DFT results

1. Sr2Ag6In (Cmcm): r2SCAN calculated density 7.66 g/cc, energy relative to the most stable decomposition products 40 meV per atom, cohesive energy 2.81 eV per atom, DOS(EF) 0.36 per eV per atom
2. Zr3S (Cmcm): r2SCAN calculated density 6.49 g/cc, energy relative to the most stable decomposition products 28 meV per atom, cohesive energy 5.92 eV per atom, DOS(EF) 0.50 per eV per atom
3. NaYSe2 (Pmmn): r2SCAN calculated density 4.37 g/cc, energy relative to the most stable decomposition products 32 meV per atom, cohesive energy 4.53 eV per atom
4. W (Pm-3n): r2SCAN calculated density 18.97 g/cc, energy relative to the most stable decomposition products 112 meV per atom, cohesive energy 7.87 eV per atom, DOS(EF) 0.30 per eV per atom; vs measured: density 19 g/cm³ (β (A15)); W (Im-3m): cohesive energy 8.8 eV per atom (sublimation energy)
5. Cd2FeI6 (P-31m): r²SCAN+rVV10 calculated density 5.56 g/cc, energy relative to the most stable decomposition products 19 meV per atom, cohesive energy 2.38 eV per atom
6. Sr2IrZn (R3m): r²SCAN+rVV10 calculated density 5.62 g/cc, energy relative to the most stable decomposition products -20 meV per atom, cohesive energy 3.60 eV per atom, DOS(EF) 0.83 per eV per atom
7. W7Mo (R-3m): PBEsol calculated density 18.34 g/cc, energy relative to the most stable decomposition products -2 meV per atom, DOS(EF) 0.42 per eV per atom
8. In31RuTe16Se32 (Cm): r²SCAN+rVV10 calculated density 5.10 g/cc, energy relative to the most stable decomposition products 46 meV per atom, cohesive energy 3.23 eV per atom
9. double perovskite Sr2NiMoO6 (I4/m): r²SCAN+U+rVV10 calculated density 5.86 g/cc, energy relative to the most stable decomposition products -32 meV per atom
10. BaGaGe (P63/mmc): r2SCAN calculated density 5.55 g/cc, energy relative to the most stable decomposition products -6 meV per atom, cohesive energy 3.56 eV per atom, DOS(EF) 0.45 per eV per atom
11. HgCd2Se2S (Imm2): r²SCAN+rVV10 calculated density 6.21 g/cc, energy relative to the most stable decomposition products 29 meV per atom, cohesive energy 2.54 eV per atom
12. Li5Ga4 (P-3m1): r²SCAN+rVV10 calculated density 3.96 g/cc, energy relative to the most stable decomposition products -4 meV per atom, cohesive energy 2.61 eV per atom, DOS(EF) 0.13 per eV per atom; vs measured: density 3.8 g/cm³ (trigonal, X-ray diffraction)
13. Ta3MoCo2 (Fmm2): r2SCAN calculated density 14.02 g/cc, energy relative to the most stable decomposition products 85 meV per atom, cohesive energy 6.61 eV per atom, DOS(EF) 0.79 per eV per atom
14. BaPtSi3 (I4mm): r2SCAN calculated density 7.02 g/cc, energy relative to the most stable decomposition products 14 meV per atom, cohesive energy 4.99 eV per atom, DOS(EF) 0.33 per eV per atom
15. HfBe2 (P6/mmm): r2SCAN calculated density 8.34 g/cc, energy relative to the most stable decomposition products 2 meV per atom, cohesive energy 4.88 eV per atom, DOS(EF) 0.49 per eV per atom; vs measured: density 8.322 g/cm³ (X-ray density)
16. Ag8Al7MoO16 (P-3m1): r²SCANh calculated density 6.44 g/cc, energy relative to the most stable decomposition products 106 meV per atom
17. Au(SO3)Br (P-1): r²SCAN+rVV10 calculated density 5.59 g/cc, energy relative to the most stable decomposition products 178 meV per atom, cohesive energy 3.46 eV per atom
18. SrPd2In (P63/mmc): r2SCAN calculated density 7.27 g/cc, energy relative to the most stable decomposition products 13 meV per atom, cohesive energy 3.79 eV per atom, DOS(EF) 0.44 per eV per atom
19. Cu3Mo2O8(OH)2 (P-1): r²SCAN+U calculated density 4.36 g/cc, energy relative to the most stable decomposition products 0 meV per atom; vs measured: Cu3Mo2O8(OH)2 (lindgrenite, P21/c): density 4.26 g/cm³ (single crystal, measured specific gravity)
20. Ti3Al7 (I41/amd): r2SCAN calculated density 3.53 g/cc, energy relative to the most stable decomposition products 15 meV per atom, cohesive energy 4.36 eV per atom, DOS(EF) 0.44 per eV per atom
21. Y2CoC (Immm): r²SCAN+rVV10 calculated density 5.10 g/cc, energy relative to the most stable decomposition products 48 meV per atom, cohesive energy 5.64 eV per atom, DOS(EF) 0.58 per eV per atom
22. ScAl7C32N16H32Br24 (C2): r²SCAN+D4 calculated density 2.66 g/cc, energy relative to the most stable decomposition products 205 meV per atom
23. SrAl2SiO3N2 (P212121): r2SCAN calculated density 3.63 g/cc, energy relative to the most stable decomposition products 3 meV per atom, cohesive energy 6.08 eV per atom; vs measured: density 3.701 g/cm³ (orthorhombic, calculated from lattice parameters)
24. YAgTe2 (P-421m): r2SCAN calculated density 6.27 g/cc, energy relative to the most stable decomposition products 5 meV per atom, cohesive energy 3.98 eV per atom; vs measured: density 6.45 g/cm³ (tetragonal, AgGdTe2 type, X-ray)
25. BaNb2O6 (Pmma): r2SCAN calculated density 5.48 g/cc, energy relative to the most stable decomposition products 36 meV per atom, cohesive energy 6.61 eV per atom; vs measured: BaNb2O6 (orthorhombic): density 5.44 g/cm³ (298 K)
26. Gd2CoSi2 (C2/m): r2SCAN calculated density 7.38 g/cc, energy relative to the most stable decomposition products 33 meV per atom, cohesive energy 5.14 eV per atom, DOS(EF) 0.58 per eV per atom
27. CrB-type ThRu: r2SCAN calculated density 12.40 g/cc, energy relative to the most stable decomposition products -113 meV per atom, cohesive energy 6.66 eV per atom, DOS(EF) 0.60 per eV per atom
28. 3R-TaS2 (R3m): r²SCAN+rVV10 calculated density 6.91 g/cc, energy relative to the most stable decomposition products -12 meV per atom, cohesive energy 6.00 eV per atom, DOS(EF) 0.59 per eV per atom; vs measured: TaS2 (phase not stated): density 6.86 g/cm³, cohesive energy 5.87 eV per atom
29. La16VSi11 (P-4): PBEsol calculated density 5.61 g/cc, energy relative to the most stable decomposition products 141 meV per atom, DOS(EF) 0.63 per eV per atom
30. Ni2Ir (Immm): r²SCAN+rVV10 calculated density 14.43 g/cc, energy relative to the most stable decomposition products 38 meV per atom, cohesive energy 5.78 eV per atom, DOS(EF) 0.86 per eV per atom
31. orthorhombic perovskite ScVO3: r2SCAN calculated density 4.66 g/cc, energy relative to the most stable decomposition products 40 meV per atom, cohesive energy 6.65 eV per atom
32. Ca3Bi2Sb (P63/mcm): r²SCAN+rVV10 calculated density 5.45 g/cc, energy relative to the most stable decomposition products 11 meV per atom, cohesive energy 3.41 eV per atom, DOS(EF) 0.27 per eV per atom